| Crystal | Symmetry | System | Method | Remark | Maximum zone-center phonon frequency (no LO-TO splitting) [1/cm] |
|---|---|---|---|---|---|
| Mg6Zn2N | P4/mmm | - | PBEsol | without LO-TO splitting | 504 |
| VWS₄ | #38 | - | rVV10 | without LO-TO splitting | 410 |
| Ga₃Ge | #225 | - | PBEsol | without LO-TO splitting | 116 |
| MnZnSn | P4/nmm | - | PBEsol | not the ground state; without LO-TO splitting | 247 |
| AuRhO₂ | #194 | - | PBEsol | without LO-TO splitting | 638 |
| SrAgBi | #186 | - | PBEsol | without LO-TO splitting | 141 |
| YRhSi | P4/nmm | - | PBEsol | without LO-TO splitting | 347 |
| MnPd2In | Fm-3m | at 10 GPa | HSE06 | without LO-TO splitting | 210 |
| Zr4RhCu | Cmmm | - | MACE-MPA-0 (machine-learned potential) | without LO-TO splitting | 197 |
| Cd2ZrO4 | Imma | - | r²SCAN | without LO-TO splitting | 633 |
| SnPbSeTe | #31 | - | optB88-vdW | without LO-TO splitting | 163 |
| In₄AlSb₅ | #119 | +2.25% shear strain between [110] and [001] | r²SCAN | without LO-TO splitting | 305 |
| TaRu₅Si₄ | #123 | +1.5% biaxial strain in the (110) plane, other dimensions held | SevenNet-0 (machine-learned potential) | without LO-TO splitting | 322 |
| NbCoMo₄ | #35 | +2.4% biaxial strain in the (001) plane | PBEsol | without LO-TO splitting | 272 |
| SrZnGa₂Sn | #44 | - | SevenNet-l3i5 (machine-learned potential) | without LO-TO splitting | 197 |
| Sc₂Ti₂BiSb | #107 | - | PET-OMat-S (machine-learned potential) | without LO-TO splitting | 240 |